Computed values

Q: What does r2SCAN give for a H–vacancy defect pair (H_{i}–V_{N}) in beta-silicon nitride (N site (3 × Si, 1.73–1.74 Å), q = -2) (remark: such values missed their lab check)?
A: The initial-state N 1s core-level binding-energy shift relative to the perfect crystal, averaged over 2 atoms 2.5 Å from the defect center is -1.82 eV, the initial-state N 1s core-level binding-energy shift relative to the perfect crystal, averaged over 2 atoms 2.6 Å from the defect center is -0.98 eV, the N 1s binding energy shift relative to defect-free bulk in the initial-state approximation (single atom 3.0 Å from the defect centre) is -1.52 eV, the initial-state N 1s core-level binding-energy shift relative to the perfect crystal, averaged over 2 atoms 3.2 Å from the defect center is -1.47 eV, the initial-state N 1s core-level binding-energy shift relative to the perfect crystal (single atom 3.4 Å from the defect center, lower value of the 2 inequivalent sites at that distance) is -0.98 eV and the initial-state ΔEB(N 1s) w.r.t. perfect crystal (avg. of 2 atoms at r = 3.4 Å from defect center, higher-valued of 2 site types at this r) is -0.91 eV.